{"formula": "SiO2", "sg": "Fddd", "case": "+1% biaxial strain in the (001) plane, other dimensions held", "xc": "PBEsol", "frequency of the lowest Γ-point optical mode (negative values denote imaginary frequencies) [cm^-1]": 40.11, "direction-averaged optical dielectric constant": 2.364, "mean long-wavelength refractive index": 1.538, "experimental value": "unstrained SiO2 (phase not stated): electronic permittivity = 2.37; unstrained SiO2 (quartz, P3121): refractive index = 1.5442 (at 589 nm, 293 K)"}
{"formula": "Ni3 Sb2 Sn2", "sg": "C2/m, no. 12", "xc": "PET-OMat-S (machine-learned potential)", "frequency of the lowest Γ-point optical mode (negative values denote imaginary frequencies) [cm^-1]": 84.82}
{"formula": "Cd1 Hg3 Se4", "sg": "P4̄3m, no. 215", "case": "(001)-plane biaxial strain: -1.5%", "xc": "LDA", "frequency of the lowest Γ-point optical mode (negative values denote imaginary frequencies) [cm^-1]": 15.68}
{"formula": "brookite TiO₂", "case": "(100)-plane biaxial strain: +3%", "xc": "SevenNet-0 (machine-learned potential)", "frequency of the lowest Γ-point optical mode (negative values denote imaginary frequencies) [cm^-1]": 80.93}
{"formula": "Au1 La1", "sg": "Cmcm, no. 63", "xc": "vdW-DF2", "remark": "doubtful: the pseudopotential, basis or grid may have caused an error", "frequency of the lowest Γ-point optical mode (negative values denote imaginary frequencies) [cm^-1]": 51.59}
{"formula": "As2 Fe2 Li1 Zn1", "sg": "P4mm, no. 99", "case": "uniaxially strained by +2% along [001], zero transverse strain", "xc": "PBE", "frequency of the lowest Γ-point optical mode (negative values denote imaginary frequencies) [cm^-1]": 111.3}
{"formula": "wurtzite ZnS", "sg": "P6₃mc, no. 186", "case": "(0001)-plane biaxial strain: +1%", "xc": "PBE", "frequency of the lowest Γ-point optical mode (negative values denote imaginary frequencies) [cm^-1]": 67.46, "direction-averaged optical dielectric constant": 5.853, "experimental value": "unstrained ZnS (phase not stated): electronic permittivity = 5.07 (300 K)"}
{"formula": "Al4 As1 P1 Te3", "sg": "P6̄m2, no. 187", "xc": "MACE-MPA-0 (machine-learned potential)", "frequency of the lowest Γ-point optical mode (negative values denote imaginary frequencies) [cm^-1]": -130.9}
{"formula": "Ge1 Se1 Sn2 Te2", "sg": "P3̄m1, no. 164", "xc": "PBEsol", "frequency of the lowest Γ-point optical mode (negative values denote imaginary frequencies) [cm^-1]": -39.89}
{"formula": "Sb2 Se2 Te1", "sg": "R3m, no. 160", "case": "+2% biaxial (0001) strain at constant perpendicular cell length", "xc": "PET-OMat-S+D3(BJ) (machine-learned potential)", "frequency of the lowest Γ-point optical mode (negative values denote imaginary frequencies) [cm^-1]": 47.05}
{"formula": "Ge1 Sn1", "sg": "Fmmm, no. 69", "case": "applied [010]–[100] shear of +2.25%", "xc": "PBE", "frequency of the lowest Γ-point optical mode (negative values denote imaginary frequencies) [cm^-1]": 32.01}
{"formula": "B2 FeAl", "case": "+2% strain applied along the [001] axis", "xc": "PBEsol", "frequency of the lowest Γ-point optical mode (negative values denote imaginary frequencies) [cm^-1]": 353.8}
{"formula": "Ba2 Hf1 O4", "sg": "I4/mmm, no. 139", "xc": "PBE", "frequency of the lowest Γ-point optical mode (negative values denote imaginary frequencies) [cm^-1]": 82.84, "direction-averaged optical dielectric constant": 4.360}
{"formula": "La2MnSiO6", "sg": "P-1", "xc": "SevenNet-l3i5 (machine-learned potential)", "remark": "not the ground state", "frequency of the lowest Γ-point optical mode (negative values denote imaginary frequencies) [cm^-1]": 80.12}
{"formula": "Cd1 Mg1 Te2", "sg": "I4̄2d, no. 122", "xc": "PBEsol", "frequency of the lowest Γ-point optical mode (negative values denote imaginary frequencies) [cm^-1]": 39.05}
{"formula": "C1 Si1", "sg": "Amm2, no. 38", "case": "(001)-plane biaxial strain: +3%", "xc": "PBEsol", "frequency of the lowest Γ-point optical mode (negative values denote imaginary frequencies) [cm^-1]": 184.7}
{"formula": "Mo1 S2", "case": "two-dimensional crystal", "xc": "PET-MAD-S 1.6+D3(BJ) (machine-learned potential)", "frequency of the lowest Γ-point optical mode (negative values denote imaginary frequencies) [cm^-1]": 262.0}
{"formula": "La1 Si1", "sg": "Cmcm, no. 63", "xc": "PBEsol", "frequency of the lowest Γ-point optical mode (negative values denote imaginary frequencies) [cm^-1]": 110.2}
{"formula": "Pd1 Rb2 Te2", "sg": "Immm, no. 71", "case": "(001)-plane biaxial strain: +1.5%", "xc": "LDA", "frequency of the lowest Γ-point optical mode (negative values denote imaginary frequencies) [cm^-1]": 42.72}
{"formula": "nitratine (NaNO₃)", "case": "at 8 gigapascals", "xc": "PET-OMat-S (machine-learned potential)", "frequency of the lowest Γ-point optical mode (negative values denote imaginary frequencies) [cm^-1]": 28.22}
{"formula": "Ge4 Pb1 Si3", "sg": "Cm, no. 8", "xc": "PET-MAD-S 1.6 (machine-learned potential)", "frequency of the lowest Γ-point optical mode (negative values denote imaginary frequencies) [cm^-1]": 43.02}
{"formula": "SiGe7", "sg": "Amm2", "xc": "LDA", "frequency of the lowest Γ-point optical mode (negative values denote imaginary frequencies) [cm^-1]": 56.39}
{"formula": "Br1 Fe1 Ni1 P1", "case": "two-dimensional crystal, +1.6% in-plane uniaxial strain perpendicular to the shortest lattice vector, other dimensions fixed", "xc": "PET-OMat-S (machine-learned potential)", "frequency of the lowest Γ-point optical mode (negative values denote imaginary frequencies) [cm^-1]": 91.89}
{"formula": "Al1 Ba2 O6 Os1", "sg": "Fm3̄m, no. 225", "xc": "PBEsol", "remark": "not the ground state", "frequency of the lowest Γ-point optical mode (negative values denote imaginary frequencies) [cm^-1]": 136.0}